Simulation summary

Within PET-OMat-S (machine-learned potential), a (1 0 0)-oriented surface of Co1 Rh1 Ta1 Zn1 (#119) (t$_{film}$ = 8.0 Å) is found to have a surface energy per unit area of 2.2 J m⁻². The (11-20) surface of Ga3B2P3Sb2 (R3m) (3.8 Å film) was studied in HSE06 (remark: doubtful: it includes the strain energy of another functional's geometry), where its surface energy per unit area equals 0.4 J m⁻². The (010) surface of Ag2HgSnS3Te (Cm) (16.3 Å film) was studied in SevenNet-l3i5+D3(BJ) (machine-learned potential), where its surface energy per unit area equals 0.4 J m⁻². Within HSE06, a (11$\bar{2}$0)-oriented surface of Cu2 Ni3 Ru1 (#156) (t$_{film}$ = 5.1 Å) (remark: doubtful: it includes the strain energy of another functional's geometry) is found to have a surface energy per unit area of 1.8 J m⁻². Within MS1, the (11-20) surface of CsO3Br (R3m) (12.9 Å film) (remark: doubtful: it includes the strain energy of another functional's geometry) is found to have a surface energy per unit area of 0.2 J m⁻². A (0 1 0)-oriented surface of Cr1 Cu2 Na2 Te4 (#12) (t$_{film}$ = 4.0 Å) was studied in HSE06 (remark: doubtful: it includes the strain energy of another functional's geometry), where its surface energy per unit area equals 0.3 J m⁻². A (1 0 0)-oriented surface of Cr1 Pd8 (#139) (t$_{film}$ = 8.2 Å) was studied in r2SCAN (remark: not the ground state), where its surface energy per unit area equals 1.8 J m⁻². A (1 0 0)-oriented surface of Cs2 Ge1 I4 (#139) (t$_{film}$ = 5.8 Å) was studied in HSE06, where its surface energy per unit area equals 0.1 J m⁻². Within r2SCAN, the (100) surface of W2Mo8Cr (C2/m) (7.6 Å film) is found to have a surface energy per unit area of 3.7 J m⁻². A (1 1 0)-oriented surface of ordered PdIn$_{0.5}$Ga$_{0.5}$ (#123) (t$_{film}$ = 10.9 Å) was studied in vdW-DF-cx (remark: doubtful: it includes the strain energy of another functional's geometry), where its surface energy per unit area equals 1.1 J m⁻². Within HSE06, a (0 0 1)-oriented surface of Ag8 Au2 In1 (#12) (t$_{film}$ = 12.5 Å) (remark: doubtful: it includes the strain energy of another functional's geometry) is found to have a surface energy per unit area of 1.0 J m⁻². Within MACE-MPA-0 (machine-learned potential), a (11$\bar{2}$0)-oriented surface of Ir1 Mg1 O6 Sr1 (#149) (t$_{film}$ = 10.4 Å) is found to have a surface energy per unit area of 0.5 J m⁻².